crystal	symmetry	case	method	remark	integrated spin density summed over all Hf sites [electrons]	integrated spin density summed over all O sites [electrons]	integrated spin density summed over all Se sites [electrons]
monoclinic hafnium oxide	P2_1/c	Se substitutional on O, S = 1/2 center of charge +1 and roughly C1 symmetry, on the O site coordinated by 3 Hf at 2.08 Å on average	PBEsol on HSE06 geometries	this charge is never the stable one	0.06	0.46	0.48